DFT results

* Mn6CAs2 (space group P-31m), at 10 GPa: HSE06 hybrid DFT (remark: doubtful) average volume per atom 14.6 Å³/atom